DFT results

formula  space group  theory  result
tetragonal K2MnCl4·2H2O  I-42m, tetragonal  r2SCAN+U  volume 17.0 Å³/atom
tetragonal SnBa2O2Se2  I4/mmm, tetragonal  HSE06 hybrid DFT  calculated least direct gap 0.98 eV; calculated band gap with spin-orbit coupling 0.82 eV; calculated least direct gap with spin-orbit coupling 0.82 eV
monoclinic AuRhSr6  C2/m, monoclinic  r2SCAN+rVV10  field gradient Vzz (Rh) -0.60 ×10²¹ V/m²; field gradient's asymmetry (Rh) 0.38
rhombohedral V2Ni2BaO8  R-3, rhombohedral  r2SCAN+U  shear modulus 45.3 GPa; Young's modulus 113 GPa; Poisson ratio 0.25; density 4.88 g/cm³; hydrostatic bulk modulus 64.6 GPa; universal anisotropy index 1.1